Calculated properties

r²SCAN run on monocalcium aluminate (Cmcm, no. 63) finished: incompressibility = 199 GPa